Within PBEsol, InFeB2O6 (space group R-3) (spins 120° spiral) is found to have a net magnetic moment μ of 0.00 μB per atom. Ba3NbFe2S9 (space group No. 164) (external pressure of 1 GPa) was studied in r²SCAN, where its net magnetic moment μ equals 0.57 μB per atom. Within PBEsol, Mn4Co5 (space group No. 139) (uniaxial [100] strain of +2.4%) is found to have a net magnetic moment μ of 1.92 μB per atom. Hf2VSe4Te2 (space group C2/m) (at 6 GPa) was studied in r²SCAN+D3(BJ), where its net magnetic moment μ equals 0.18 μB per atom. Within optB86b-vdW+SOC, NbCo2Pt (space group No. 123) is found to have a net magnetic moment μ of 0.19 μB per atom. In experiments on unstrained MnCo2Ge (Fm-3m), the saturation moment per atom is 1.27 μB (low temperature compared to Tc, SQUID magnetometry). Within r²SCAN, MnCo2Ge (space group No. 225) ((001) in-plane biaxial strain of +1.5%) is found to have a net magnetic moment μ of 1.26 μB per atom. Within MS-PBEl, NbW2Co4 (space group No. 107) is found to have a net magnetic moment μ of 0.88 μB per atom. Hf4VSSe9 (space group P3m1) was studied in rev-vdW-DF2, where its net magnetic moment μ equals 0.07 μB per atom. Within LDA, ordered VSnS2.5Se1.5 (space group No. 6) is found to have a net magnetic moment μ of 0.11 μB per atom. CsFe2Bi2 (space group No. 139) was studied in r²SCAN, where its net magnetic moment μ equals 1.08 μB per atom. Fe2Pt (space group No. 164) (external pressure of 5 GPa) was studied in HSE06, where its net magnetic moment μ equals 2.33 μB per atom. BaMnOsO6 (space group No. 163) was studied in TASK, where its net magnetic moment μ equals 0.56 μB per atom. CeGa (space group No. 63) was studied in PBEsol, where its net magnetic moment μ equals 0.46 μB per atom. ZnFe2CrO6 (space group No. 146) was studied in TM, where its net magnetic moment μ equals 0.40 μB per atom. TaPdNi2 (space group No. 123) (with the lattice vectors of TaFeNi2) was studied in MS1, where its net magnetic moment μ equals 0.18 μB per atom. HfVO4 (space group No. 119) was studied in r²SCAN, where its net magnetic moment μ equals 0.17 μB per atom.